Task: estimate the ωB97M-V/C-PCM//B3LYP-D4 result for the aqueous cleavage of the Si-O bond of Si(OH)2-O in the ring Si(OH)2O(SiH2O)2 (a cluster model of strained SiO2) by OH⁻ with N(CH3)4⁺ (3 further explicit waters, etchant at 1 mol/L, its parts already together, associative path) (remark: this method missed its lab check).
Answer: Gibbs energy barrier at 25 °C (largest rise from the reactants or any minimum reached first) 57.6 kJ/mol and log10 of the Eyring rate per bond in s⁻¹ (25 °C, 1 mol/L of preassociated etchant) 2.7

Q: What does LAK with a full core hole on r²SCAN geometries give for an O atom (neighbours Ga at 1.88 Å (which has 4 O), In at 2.08 Å (5 O), Zn at 2.28 Å (5 O), In at 2.36 Å (6 O)) in a-InGaZnO$_4$ cooled at a rate of 270 × 10¹² K/s (defect-free, quenched sample 7, 1 eV broadening, energy scale calibrated to ZnO's measured peak) (remark: not checked against measurements; a learned potential made the glass)?
A: The peak cross-section of the O K-edge absorption (1st of 3 peaks) is 1.05 Mb, the peak cross-section of the O K-edge absorption (2nd of 3 peaks) is 0.71 Mb and the peak cross-section of the O K-edge absorption (3rd of 3 peaks) is 0.54 Mb.

Task: estimate the ωB97M-V/C-PCM//B3LYP-D4 result for the aqueous cleavage of the Si-H bond of SiF3-H by F⁻ with NH4⁺ (3 further explicit waters, etchant at 1 mol/L, its parts already together, associative path) (remark: this method missed its lab check).
Answer: Gibbs energy barrier at 25 °C (largest rise from the reactants or any minimum reached first) 69.0 kJ/mol and log10 of the Eyring rate per bond in s⁻¹ (25 °C, 1 mol/L of preassociated etchant) 0.7

Task: estimate the PBEsol on r²SCAN geometries result for an extra Bi atom in amorphous Ru50Zr50 (relaxed from the largest voids, mean over sites) (remark: the same calculation in r2SCAN missed its lab check; a learned potential made the glass; single hops understate the barrier to diffusion).
Answer: barrier of the easiest single hop 1.37 eV

Task: estimate the DD-r²SCAN result for the $\mathrm{Lu_{Hf}}$-$\mathrm{Lu_{Hf}}$ associate in monoclinic HfO$_2$ (net spin 1 μB at charge +1 and 0 μB at charge 0) (remark: the host also self-traps holes; such values missed their lab check).
Answer: vertical photoionization energy (hole release from charge +1) 2.33 eV

Q: What does r²SCAN give for an O atom (bonded to 3 In; 3.35 Å from the defect) at interstitial H (charge +1; as a hydroxyl; nearest metals Zn at 2.4 Å, Zn at 2.5 Å, Zn at 2.5 Å, In at 2.6 Å and In at 2.7 Å) in amorphous In-Ga-Zn-O (In:Ga:Zn = 5:1:3) (remark: not checked against measurements; a learned potential made the glass; the structure isn't a minimum in HSE06; includes a lasting rearrangement of the glass; without the cell's charged background, about 0.2 eV higher per unit of positive charge; with the core hole its sign may differ)?
A: The initial-state O 1s binding-energy shift (relative to its element's mean in the defect-free film) is -0.20 eV and the initial-state O 1s binding-energy shift (relative to the same atom without the defect) is 0.03 eV.

Task: estimate the harmonic transition-state theory on rev-vdW-DF2 result for the surface reaction SiF$_3$CH$_3$(a) → CH$_3$(a) + SiF$_3$(a) on ZrSi$_2$(021) terminated by Si (cell with c < a < b) (remark: this method missed its lab check on barriers).
Answer: log10 of the forward rate constant in s⁻¹ (200 °C) -4.0, log10 of the forward rate constant in s⁻¹ (300 °C) -1.3, log10 of the forward rate constant in s⁻¹ (400 °C) 0.5, log10 of the backward rate constant in s⁻¹ (300 °C, per site at unit coverages) -8.5 and log10 of the reaction probability per collision from the gas (300 °C) -14.6

Task: estimate the DD-PBE0 on r²SCAN geometries result for calcium interstitial in amorphous La$_2$O$_3$ (charge +2, mean over cells) (remark: not checked against measurements; a learned potential made the glass; a lower path may be missing).
Answer: barrier to migrate 10 Å from its lowest site 4.47 eV